H loss from cyclo[CCH(O)CH2CHCHCH]* to the surface, giving cyclo[CCH(O)CHCHCHCH]* + H*, on Ru(10-11)
functional: optB88-vdW//rev-vdW-DF2
remark: not checked against measurements
reaction energy (each species adsorbed separately): -0.40 eV

clean Mo(110), reaction Ru(EtCp)2 → Ru(EtCp)* + EtCp* (Ru(EtCp)2 = bis(ethylcyclopentadienyl)ruthenium) at a full inhibitor layer of 3-hexyne (bound by hexyne → C6H9* + ½ H2; 3.3 per nm²), less one molecule per cell,, 1.54 nm² of surface per supercell
functional: optB88-vdW//r2SCAN+rVV10
remark: not checked against measurements; a spectator ligand has slipped on or left its metal; the inhibitors move aside, over an unknown barrier
reaction energy (from the separated reactants to the adsorbed products): 0.67 eV